Simulation summary

According to DFT (LDA), ordered Cd0.5Zn0.5V2O4 in F-43m, No. 216 has a lattice parameter along the a axis of 8.292 Å, a mass per unit volume of 5.935 g/cm^3 and a ⟨dNN⟩ of 1.949 Å.
At the PET-OMAD-S (machine-learned potential) level, SnCs2BrI5 in I4mm, No. 107 shows a cell volume per atom of 41.8 Å³ per atom.